Calculated properties

compound	space group	case	method	remark	result
chalcopyrite AgGaS$_2$	I$\bar{4}$2d	(001) plane strained biaxially by +2%, remaining dimensions unchanged	LDA	-	mean in-plane stress σ$_∥$ (positive = tensile) 3.250 GPa
Pt$_2$Pd$_2$GeSi$_3$	Pm	-	PBEsol	doubtful: it includes the strain energy of another functional's geometry	heat of formation -0.62 eV atom⁻¹